Calculated properties

We ran r2SCAN on HSE06 geometries on substitutional Mn on the Ga site next to a N self-interstitial in α-gallium nitride (charge +1, spin 2, about Cs symmetry, nucleus: Ga with 4 N at 1.94 to 1.96 Å, 3.17 Å from the atom with the most spin, mean of 2 alike) (remark: a state with opposed spins is lower; not HSE06's ground state) and found that its nuclear quadrupole coupling constant (NQCC) of gallium-69 is 6.86 MHz and its ∫(ρ↑ − ρ↓) dV over the atom's Voronoi cell is 0.010 electrons.